Simulation summary

compound & symmetry & system & method & result \\
\hline
tetragonal Sr₂Zr₂Sb₂OF₂ & I4/mmm, no. 139 & neutral strontium vacancy defect (v(Sr)), supercell size: 36 atoms & r2SCAN & electronic DOS in a window of about ±0.4 eV centered on the Fermi energy 0.277 states/eV per atom \\
trigonal ThIrAl & P31m, no. 157 & - & r2SCAN & electronic DOS in a window of about ±0.4 eV centered on the Fermi energy 0.584 states/eV per atom \\
orthorhombic Sc₄P₃S & Cmmm, no. 65 & - & LDA & electronic DOS in a window of about ±0.4 eV centered on the Fermi energy 0.254 states/eV per atom \\
La2Pt3NiIn2 & P3m1 & - & PBEsol & electronic DOS in a window of about ±0.4 eV centered on the Fermi energy 0.519 states/eV per atom \\
orthorhombic Mg₄YAg & Pmma, no. 51 & zinc at the magnesium position (Zn(Mg)) (next to 2 Ag, 8 Mg and 2 Y), site fraction 1/16 & LDA & electronic DOS in a window of about ±0.4 eV centered on the Fermi energy 0.472 states/eV per atom \\
Nb₂Se₃ & - & 2D slab & HSE06 & electronic DOS in a window of about ±0.4 eV centered on the Fermi energy 0.302 states/eV per atom \\
Ag2ZnCoTeO6 & C2 & - & LDA & electronic DOS in a window of about ±0.4 eV centered on the Fermi energy 0.377 states/eV per atom; spin polarisation in the vicinity of the Fermi level -86.19 %; highest spin magnetic moment among all atomic sites 2.488 μ_B \\
orthorhombic Ta₄GaGeC₂ & Amm2, no. 38 & - & SOGGA & electronic DOS in a window of about ±0.4 eV centered on the Fermi energy 0.385 states/eV per atom \\
Pd7Au & Fm-3m & Zn substituting for Pd (next to 2 Au and 10 Pd), 1 in 28 & r2SCAN & electronic DOS in a window of about ±0.4 eV centered on the Fermi energy 1.361 states/eV per atom \\
rhombohedral Ti₂InS & R3m, no. 160 & neutral oxygen interstitial (Oᵢ), supercell size: 28 atoms & HISS & electronic DOS in a window of about ±0.4 eV centered on the Fermi energy 0.479 states/eV per atom \\
orthorhombic Ta₃B₄ & Immm, no. 71 & - & r2SCAN+D3(BJ) & electronic DOS in a window of about ±0.4 eV centered on the Fermi energy 0.253 states/eV per atom \\
trigonal Ni₂In₃ & P3̄m1, no. 164 & antimony at the nickel position (Sb(Ni)), site fraction 1/12 & HSE06 & electronic DOS in a window of about ±0.4 eV centered on the Fermi energy 0.212 states/eV per atom \\
triclinic TaMo₃ & P1̄, no. 2 & tungsten at the molybdenum position (W(Mo)) (site 3 of 4), site fraction 1/24 & SG4 & electronic DOS in a window of about ±0.4 eV centered on the Fermi energy 0.493 states/eV per atom \\
hexagonal Zr₅GeSb₃ & P6₃/mcm, no. 193 & aluminum at the germanium position (Al(Ge)), site fraction 1/4 & PBEsol & electronic DOS in a window of about ±0.4 eV centered on the Fermi energy 0.464 states/eV per atom \\
Cu3AsS4 & I-42m & Ga substituting for Cu (site 1 of 2), 1 in 12 & r2SCAN+D4 & electronic DOS in a window of about ±0.4 eV centered on the Fermi energy 0.261 states/eV per atom \\
tetragonal La₂Ag₃InAl₄ & P4̄m2, no. 115 & - & r2SCAN & electronic DOS in a window of about ±0.4 eV centered on the Fermi energy 0.427 states/eV per atom \\
Ni3GeSi2 & P21/m & neutral Ge vacancy, 24-atom cell & r2SCAN & electronic DOS in a window of about ±0.4 eV centered on the Fermi energy 0.259 states/eV per atom \\
monoclinic In₃Ga₃N₄As₂ & Cm, no. 8 & neutral indium vacancy defect (v(In)) (next to 3 N), supercell size: 36 atoms & HSE06 & electronic DOS in a window of about ±0.4 eV centered on the Fermi energy 0.057 states/eV per atom \\
Ag3SiTe4 & Pmn21 & neutral Ag vacancy (site 1 of 2), 32-atom cell & PBEsol & electronic DOS in a window of about ±0.4 eV centered on the Fermi energy 0.570 states/eV per atom \\
rhombohedral NiCu₃ & R3̄m, no. 166 & gold at the copper position (Au(Cu)) (site 3 of 4), Au doping level: 16.7% & r2SCAN & electronic DOS in a window of about ±0.4 eV centered on the Fermi energy 0.655 states/eV per atom \\
tetragonal BaPt₂Zn₄ & P4₂/mnm, no. 136 & - & r2SCAN-L & electronic DOS in a window of about ±0.4 eV centered on the Fermi energy 0.295 states/eV per atom \\
TaMnB4 & P6/mmm & neutral B-on-Mn antisite, 48-atom cell & TM & electronic DOS in a window of about ±0.4 eV centered on the Fermi energy 0.296 states/eV per atom; spin polarisation in the vicinity of the Fermi level -8.11 %; highest spin magnetic moment among all atomic sites 2.479 μ_B \\
PdZn3 & C2/m & - & r2SCAN & electronic DOS in a window of about ±0.4 eV centered on the Fermi energy 0.272 states/eV per atom \\
trigonal Ti₃Ta₂NbRu₆ & P3̄m1, no. 164 & - & HISS & electronic DOS in a window of about ±0.4 eV centered on the Fermi energy 0.499 states/eV per atom \\
cubic Sr₂TaNbO₆ & Fm3̄m, no. 225 & - & PBEsol & electronic DOS in a window of about ±0.4 eV centered on the Fermi energy 0.244 states/eV per atom; highest Gamma-point phonon wavenumber of the calculated cell 788.4 1/cm \\
orthorhombic Ti₆InBi & Amm2, no. 38 & - & r2SCAN & electronic DOS in a window of about ±0.4 eV centered on the Fermi energy 1.189 states/eV per atom \\
La2Ni2Ga & C2/c & Cd substituting for Ga, 1 in 6 & HSE06 & electronic DOS in a window of about ±0.4 eV centered on the Fermi energy 0.531 states/eV per atom \\
rhombohedral Zr₃Ti₅N₈ & R3̄m, no. 166 & - & TASK & electronic DOS in a window of about ±0.4 eV centered on the Fermi energy 0.370 states/eV per atom \\
VW3B8 & P6/mmm & - & r2SCAN & electronic DOS in a window of about ±0.4 eV centered on the Fermi energy 0.465 states/eV per atom; ΔH_mix relative to VB₂ (P6/mmm) and WB₂ (P6/mmm) -1.276 meV per atom \\
orthorhombic Zr₅Ga₂Sb & Fmmm, no. 69 & neutral zirconium-on-gallium antisite (Zr(Ga)), supercell size: 32 atoms & r2SCAN & electronic DOS in a window of about ±0.4 eV centered on the Fermi energy 0.893 states/eV per atom \\
trigonal Fe₂Co₃Pt & P3̄m1, no. 164 & neutral cobalt vacancy defect (v(Co)) (14-fold site), supercell size: 36 atoms & r2SCAN & electronic DOS in a window of about ±0.4 eV centered on the Fermi energy 0.691 states/eV per atom; spin polarisation in the vicinity of the Fermi level -61.54 %; total magnetization of the cell 70.36 μ_B; highest spin magnetic moment among all atomic sites 3.132 μ_B \\
tetragonal Hf₂Ge & I4/mcm, no. 140 & bismuth at the hafnium position (Bi(Hf)), site fraction 1/16 & HSE06 & electronic DOS in a window of about ±0.4 eV centered on the Fermi energy 0.295 states/eV per atom \\